Calculated properties

Task: estimate the PBEsol result for LaIr2Ga2 (P4/nmm).
Answer: enthalpy of formation -0.71 eV per atom